## Chevrel-phase Mo₆SmS₈, (112̄0) slab, a half layer of S termination above a half layer of S and Mo
r2SCAN results
outward displacement of the outermost S atoms relative to the slab centre: 0.08 angstrom

## Ir₃CaSi₇ in No. 167, (0001) slab, a half layer of Ca termination above 3 Si
r2SCAN results
outward displacement of the outermost Ca atoms relative to the slab centre: -0.01 angstrom

## PtIrSc₂ in No. 123, (100) slab, a half layer of Sc termination above IrPt
r2SCAN results
outward displacement of the outermost Sc atoms relative to the slab centre: -0.21 angstrom

## InMnCu₂ in No. 225, (111) slab, a half layer of Mn termination above Cu
r2SCAN results
outward displacement of the outermost Mn atoms relative to the slab centre: -0.25 angstrom

## YBO₂Te in No. 36, (110) slab, Te termination above Y
r2SCAN results
outward displacement of the outermost Te atoms relative to the slab centre: 0.00 angstrom

## baddeleyite-type NbON in P21/c, (11-1) surface, ending in O over N
r2SCAN results
outward displacement of the outermost O atoms relative to the slab centre: -0.09 angstrom

## Mo₂MgSi₂ in No. 127, (100) slab, a half layer of Mg termination above Si
r2SCAN results
outward displacement of the outermost Mg atoms relative to the slab centre: 0.05 angstrom

## AuMg₄Ca in No. 51, (001) slab, Ca termination above 2 Mg
r2SCAN results
outward displacement of the outermost Ca atoms relative to the slab centre: -0.17 angstrom

## SrSi₆N₈ in No. 44, (110) slab, a half layer of Sr termination above N
r2SCAN results
outward displacement of the outermost Sr atoms relative to the slab centre: -0.50 angstrom

## LaInPO in R-3m, (0001) surface, ending in O over La
r2SCAN results
outward displacement of the outermost O atoms relative to the slab centre: -0.09 angstrom

## Er6MnBi2 in P-62m, (10-10) surface, ending in Er over Bi
r2SCAN+rVV10 results
outward displacement of the outermost Er atoms relative to the slab centre: -0.21 angstrom

## cubic antiperovskite CuMn₃N, (111) slab, a half layer of N termination above Mn₃Cu
r2SCAN results
outward displacement of the outermost N atoms relative to the slab centre: -0.18 angstrom

## GaNaBr₄ in No. 62, (100) slab, 2 Br termination above Na
r2SCAN+rVV10 results
outward displacement of the outermost Br atoms relative to the slab centre: 0.10 angstrom

## ordered In₀.₁₂₅Ga₀.₈₇₅As in No. 216, (100) slab, a half layer of Ga termination above 4 As
r2SCAN results
outward displacement of the outermost Ga atoms relative to the slab centre: -1.16 angstrom

## Sc₃Cu₂CsTe₆ in No. 12, (710) slab, CuTe termination above CsSc₃Te₄
r2SCAN+rVV10 results
outward displacement of the outermost Cu atoms relative to the slab centre: -0.58 angstrom
outward displacement of the outermost Te atoms relative to the slab centre: 0.06 angstrom

## AgCu₄U in No. 216, (100) slab, a half layer of Ag termination above 2 Cu
r2SCAN results
outward displacement of the outermost Ag atoms relative to the slab centre: -0.23 angstrom

## HfSn2 in P6222, (11-21) surface, ending in HfSn2 over HfSn2 and HfSn2
r2SCAN results
outward displacement of the outermost Hf atoms relative to the slab centre: -0.32 angstrom

## hexagonal La2O3 in P-3m1, (10-10) surface, ending in half a plane of O over LaO
r2SCAN results
outward displacement of the outermost O atoms relative to the slab centre: -0.65 angstrom

## ZrSc₂N₃ in No. 71, (001) slab, a half layer of ZrN termination above ScN
r2SCAN results
outward displacement of the outermost N atoms relative to the slab centre: -0.12 angstrom
outward displacement of the outermost Zr atoms relative to the slab centre: -0.22 angstrom

## Cu5O4(PO4)2 in P-1, (100) surface, ending in O (out of 3 O) over O, half a plane of P, 2 O (out of 3 O) and O
r2SCAN results
outward displacement of the outermost O atoms relative to the slab centre: 0.46 angstrom

## CoCu₂Sr₂O₂S₂ in No. 139, (103) slab, a half layer of OS₂ termination above Cu
r2SCAN results
outward displacement of the outermost S atoms relative to the slab centre: -0.20 angstrom
outward displacement of the outermost O atoms relative to the slab centre: -0.24 angstrom

## Ni₄Y₃B₄C₃ in No. 139, (101) slab, a half layer of Y termination above Ni, B, C and Y
r2SCAN results
outward displacement of the outermost Y atoms relative to the slab centre: -0.21 angstrom

## TiUBaO₆ in No. 14, (001) slab, O termination above O and U
r2SCAN results
outward displacement of the outermost O atoms relative to the slab centre: 0.03 angstrom

## Ba₂Sc₂B₄O₁₁ in No. 15, (101) slab, a half layer of ScO₂ termination above BO
r2SCAN results
outward displacement of the outermost Sc atoms relative to the slab centre: -0.32 angstrom

## γ-TeO₂ in No. 19, (001) slab, O termination above Te
r2SCAN results
outward displacement of the outermost O atoms relative to the slab centre: 0.17 angstrom

## SnGaSr in No. 194, (101̄0) slab, 0.5 Sr (out of 2 Sr) termination above Ga (out of GaSn), Sn (out of GaSn), 1.5 Sr (out of 2 Sr) and GaSn
r2SCAN results
outward displacement of the outermost Sr atoms relative to the slab centre: -0.12 angstrom

## NiMoP₈ in No. 163, (0001) slab, a half layer of Ni termination above P
r2SCAN results
outward displacement of the outermost Ni atoms relative to the slab centre: -0.36 angstrom

## MgHf5N6 in C2/m, (001) surface, ending in half a plane of MgHf2 over 3 N
r2SCAN results
outward displacement of the outermost Mg atoms relative to the slab centre: 0.01 angstrom
outward displacement of the outermost Hf atoms relative to the slab centre: -0.22 angstrom

## SrNi2P2 in I4/mmm, (103) surface, ending in Ni over P
r2SCAN results
outward displacement of the outermost Ni atoms relative to the slab centre: -0.41 angstrom

## Cr₂SiO₄ in No. 70, (111) slab, Cr termination above O
r2SCAN+U results
outward displacement of the outermost Cr atoms relative to the slab centre: -0.72 angstrom

## Ag₂BaAs₂ in No. 139, (101) slab, a half layer of Ba termination above Ag
r2SCAN results
outward displacement of the outermost Ba atoms relative to the slab centre: -0.29 angstrom

## ScPd2Pb in Fm-3m, (110) surface, ending in ScPd2Pb over ScPd2Pb
r2SCAN results
outward displacement of the outermost Sc atoms relative to the slab centre: -0.10 angstrom
outward displacement of the outermost Pd atoms relative to the slab centre: -0.18 angstrom
outward displacement of the outermost Pb atoms relative to the slab centre: 0.31 angstrom